First-principles data

zirconium tantalum carbide ZrTa₂C [P6₃/mmc] / optB88-vdW / electronic density of states near the Fermi level (within about 0.2 eV): 1.005 states/eV per atom
V-W compound VW [Cmmm], at the lattice parameters of TaW / DFT-PBEsol / intrinsic resistivity at 300 K: 15 μΩ·cm
Li₂ThBr₂I₄ [C2/m] / DFT-r2SCAN (remark: doubtful) / hole effective mass (harmonic mean over directions): 1.548 m0
ZrSn₂S₄Se₂ [Cm] / rVV10 / Voigt–Reuss–Hill shear modulus: 17.15 GPa / aggregate Young's modulus Y (VRH): 44.06 GPa / Poisson's ratio (Voigt–Reuss–Hill average): 0.284